DFT results

Calculations on a copper dopant on a nitrogen site (CuN) in hexagonal NbN (P-6m2, hexagonal) with r2SCAN yield a net Bader charge of copper of -0.78 e, an atomic magnetic moment of copper of 0.21 μB, a V_rel of 10.2 Å³, a shortest Cu-Nb interatomic distance of 2.33 Å and a shortest Cu-N interatomic distance of 2.91 Å.
Calculations on Ba2BiSb2 (Immm) (r2SCAN structure, axes a < b < c) with LAK + Boltzmann transport with a constant relaxation time (remark: the same calculation in r2SCAN missed its lab check on Hall coefficients for a constant mean free path; without dispersion, so weakly bound layers or chains may lie too far apart; a component's sign depends on the scattering that is assumed; so anisotropic that a polycrystal's value can lie far from the mean) yield an ordinary low-field Hall coefficient R_H for B ∥ a at 295 K (negative for electrons) of -3.40 ×10⁻¹⁰ m³/C, an ordinary Hall effect (OHE) coefficient in a weak b-axis magnetic field at 295 K (negative for electrons) of 13.2 ×10⁻¹⁰ m³/C, an ordinary Hall resistivity per unit field ρ_H/B at 295 K for weak B along c (negative for electron-like conduction) of 7.18 ×10⁻¹⁰ m³/C and a low-field ordinary Hall constant at 295 K, averaged over field directions (positive if hole-like) of 5.66 ×10⁻¹⁰ m³/C.
With PBE0-D3(BJ), we obtain for the gas-phase reaction Al(CH3)2I → Al(CH2)I + CH4 (remark: the same calculation in ωB97M-V missed its lab check on main-group barriers) a ΔH‡(298 K), single step of 321.7 kJ mol⁻¹ and a S(TS) − S(reactants) at 298 K and 1 bar, single step of -7 J/(mol K).
With r2SCAN, we obtain for an O atom (bonded to 1 In, 1 Ga and 1 Zn; to 2 Ga and 1 Zn without the defect; 2.97 Å from the defect) at interstitial H (charge -1; as a hydroxyl; nearest metals Ga at 2.4 Å, Zn at 2.6 Å, In at 2.6 Å, Ga at 3.0 Å and Ga at 3.1 Å) in a-InGaZnO4 at a low density of 4.75 g/cm³ (remark: such values missed their lab check; a learned potential made the glass; metals trap two of the electrons, and in HSE06 such forms are almost never as stable as charge +1; includes a lasting rearrangement of the glass) a ¹⁷O quadrupole coupling constant (C_Q) of 4.32 MHz and an asymmetry parameter of the nuclear quadrupole interaction of 0.82.
Calculations on a gadolinium dopant on a gallium site (GdGa) in GaAs (charge q = 0, n_def = 1×10²⁰ cm⁻³) with PBEsol (partly with r2SCAN force constants) + T-matrix and Boltzmann transport (remark: the same calculation in r2SCAN missed its lab check; from a small supercell, whose images affect the defect strongly) yield a lattice thermal conductivity at room temperature with defect scattering from the mass difference only of 25.3 W/m-K and a LTC at room temperature with the defect modelled solely by changes in interatomic force constants of 17.5 W/m-K.
Calculations on the gas-phase oxidative addition Ir(C2H4)Cp + HCl → IrH(C2H4)CpCl with ωB97M-V//ωB97X-D3(BJ) (remark: this method missed its lab check on transition metals' reaction enthalpies) yield an enthalpy of reaction at 298 K of -189.1 kJ mol⁻¹, a reaction Gibbs energy Δ_rG at 100 °C and 1 bar of -132.9 kJ mol⁻¹, a reaction Gibbs energy Δ_rG at 200 °C and 1 bar of -117.8 kJ mol⁻¹, a reaction Gibbs energy Δ_rG at 300 °C and 1 bar of -102.6 kJ mol⁻¹ and a reaction Gibbs energy Δ_rG at 400 °C and 1 bar of -87.5 kJ mol⁻¹.
With PBE0-D3(BJ)//ωB97X-D3(BJ), we obtain for the gas-phase dissociative electron attachment e⁻ + BMe2Br → BMeBr⁻ + CH3 (remark: not checked against measurements) a reaction threshold energy from thermochemistry at 0 K of 3.74 eV.
With optB88-vdW//rev-vdW-DF2, we obtain for tmm adsorbed on Ru(0001) (tmm: trimethylenemethane) (remark: the same calculation in rev-vdW-DF2 missed its lab check) a formation energy relative to CH4(g) and H2(g) of 2.14 eV.
With a collision-limit estimate on ωB97M(2)//PBE0-D3(BJ), we obtain for the gas-phase reaction GeMeCl3 → GeCl3 + Me (remark: not checked against measurements) an upper bound on log10(k∞/s⁻¹) at 200 °C of -18.9, an upper bound on log10(k∞/s⁻¹) at 300 °C of -12.4 and an upper bound on log10(k∞/s⁻¹) at 400 °C of -7.8.
Calculations on the gas-phase addition MoO2Cl2 + NH3 → MoO(NH2)(OH)Cl2 with ωB97M-V//ωB97X-D3(BJ) (remark: not checked against measurements) yield an enthalpy barrier at 298 K with respect to the free reactants on the singlet potential energy surface of 98.2 kJ mol⁻¹.
With harmonic transition-state theory on optB88-vdW//rev-vdW-DF2, we obtain for the reaction Al(N(CH3)2)2Cl* → Al(N(CH3)2)Cl* + N(CH3)2* on Al-terminated θ-CuAl2(001) (remark: the same calculation in rev-vdW-DF2 missed its lab check on barriers) a log10 of the forward rate constant in s⁻¹ at 200 °C of 8.5, a log10 of the forward rate constant in s⁻¹ at 300 °C of 9.4, a log10 of the forward rate constant in s⁻¹ at 400 °C of 10.0, a log10 k_b (s⁻¹ per site, unit coverages) at 300 °C of 10.2 and a log10 of the reactive sticking coefficient at 300 °C of 0.0.
With ωB97X-D3(BJ), we obtain for gaseous SiF3(dmae) (name: (2-dimethylaminoethoxy)trifluorosilane) a Hirshfeld atomic charge of Si of 0.53 e, a least positive fluorine partial atomic charge (Hirshfeld) of -0.24 e, a maximum F partial atomic charge (Hirshfeld) of -0.20 e and a Hirshfeld charge on the 2-dimethylaminoethoxo ligand of 0.11 e.
With r2SCAN, we obtain for an interstitial phosphorus atom (P_i) in cubic W (Im-3m, cubic) a point-defect relaxation volume from a 216-site supercell calculation of 19.8 Å³, a nearest defect atom–W distance of 2.14 Å and a Bader charge of the P defect atom of -1.20 e.
With ωB97M-V//ωB97X-D3(BJ), we obtain for the gas-phase dissociative ionization e⁻ + SiH(vinyl) → SiH⁺ + C2H3 + 2 e⁻ (remark: not checked against measurements) a reaction threshold energy from thermochemistry at 0 K of 11.39 eV.
With HSE06, we obtain for the sulfur–vacancy pair (SSi–VSi) in Si (charge +1, spin 1/2, about Cs symmetry, nucleus: Si with 4 Si at 2.35 to 2.36 Å, 3.83 Å from the atom with the most spin, mean of 2 alike) (remark: the isotropic part lacks core polarization) an isotropic ²⁹Si hyperfine parameter A_iso of -27.6 MHz and a ²⁹Si anisotropic HFCC A_aniso (A∥ = A_iso + 2A_aniso) of -4.84 MHz.
With rev-vdW-DF2, we obtain for *BCl3 → *BCl2 + *Cl over Co(0001) (remark: this method missed its lab check) a barrier height from the adsorbed reactant to the transition state of 0.05 eV and a TS energy vs. gas-phase reactant of -1.24 eV.
With r2SCAN-D4//ωB97X-D3(BJ), we obtain for the ionizing collision of an electron with a free HfF(OH)3 molecule producing Hf(OH)3 + F⁺ + 2e (remark: not checked against measurements) a reaction threshold energy from thermochemistry at 0 K of 24.41 eV.
With r2SCAN, we obtain for an O atom (bonded to 1 Ga and 2 Zn; 3.91 Å from the defect) at an O vacancy (charge +2; the missing O was bonded to 1 Ga and 2 Zn; nearest metals Zn at 2.0 Å, Ga at 2.0 Å, Zn at 2.5 Å, Zn at 3.2 Å and Ga at 3.2 Å) in amorphous ternary oxide containing gallium and zinc in a mole ratio of 1 to 5 (remark: not checked against measurements; a learned potential made the glass; without the cell's charged background, about 0.2 eV higher per unit of positive charge; with the core hole its sign may differ) a ΔE_B(O 1s, initial state) with respect to the pristine-film O average of 0.06 eV and an initial-state contribution to the O 1s binding energy shift, referenced to the same atom with no defect present of 0.04 eV.
Calculations on the reaction SiCl* + H* → HCl* + Si* on Mo(110) with r2SCAN+rVV10//rev-vdW-DF2 (remark: not checked against measurements) yield a ΔE of reaction with adsorbates at infinite separation of 1.78 eV.
With HSE06 on r2SCAN+rVV10 geometries, we obtain for a free-standing (100) film of 6 cation layers cut from non-polar orthorhombic (Pbcn) ZrO2 (indexed on a 5.0 × 5.6 × 5.2 Å cell, at +1.5% biaxial strain, bare) (remark: not checked against measurements) a relative energy of the identically strained bulk counterpart (unstrained monoclinic P21/c bulk taken as zero) of 104.8 meV per cation.
Calculations on a parallel bilayer of ZrS2 on GaSe midway between AbbA BcA and AbbA CaB stacking (sites lettered from the bottom, anions in capitals, strained to a common lattice) with r2SCAN+rVV10 (remark: not checked against measurements) yield a ΔE_stack (reference: AbbA BcA) of 18.85 meV per unit cell, an interlayer distance between facing atomic planes of 3.277 Å and an electrostatic potential jump from the vacuum below to the vacuum above of -53.2 mV.
Calculations on a nitrogen dopant on an oxygen site (NO) in monoclinic HfO2 (charge -1, on the O site with 4 Hf at 2.14 to 2.25 Å, atom: O with 3 Hf at 2.02 to 2.15 Å and 1 N at 2.57 Å, 2.6 Å from the defect) with PBEsol ΔSCF on r2SCAN geometries (remark: such values missed their lab check) yield an O 1s XPS chemical shift vs. the equivalent site in the defect-free crystal of -0.36 eV and a ΔE_B(O 1s) relative to the perfect-crystal O site average of -0.60 eV.
Calculations on atomic H adsorbed on amorphous Al2O3 with 7.2 OH per nm² (coverage 0.90 per nm²) with r2SCAN+rVV10 (remark: not checked against measurements; a self-trapped state could be lower; one small patch, and a learned potential made the glass; the surface is metastable, as it has a lower form; a bond of the surface opens) yield an adsorption energy, defined as E(adsorbate/surface) − E(surface) − E(free adsorbate) of -0.25 eV and a binding energy relative to ½ H2 (negative = more stable than ½ H2) of 2.09 eV.
Calculations on a surface Si atom (bonded to 3 N, and to O of the adsorbate; 0.2 Å below the adsorbate-free surface's top heavy atom) beside reacted H2O (split into OH (on Si) and H (on N)) on beta-Si3N4 (0001) (clean surface) (adsorption density 0.67 nm⁻²) with r2SCAN+rVV10 (remark: the surface is metastable, as it has a lower form; other products may be lower) yield a length of the shortest silicon–nitrogen bond of 1.71 Å, a longest Si–N bond of 1.79 Å and a r(Si_surf–O_ads) of 1.60 Å.